First-principles data

r2SCAN-L gives ordered Cu2ZnSi0.5Ge0.5S2Te2 (space group Amm2, #38) a volume of 22 Å³ per atom.

r²SCAN gives neutral v(Si) (next to 2 Ir, 5 Ni and 6 Si) in IrNi3Si4 (space group R3, #146) (32-atom simulation cell) a mean outward shift of the defect site's first shell of neighbours of -0.019 Å and a largest shift of a host atom of 0.166 Å.

OFR2 predicts that the (110) surface of Ga2GeSe (space group I-42d, #122) (10.1 Å slab) (remark: doubtful: it includes the strain energy of another functional's geometry) has a surface energy of 0.6 J/m².

LDA gives MnGe4Se5 (space group I4, #79) a net moment of 0.5 μB per atom.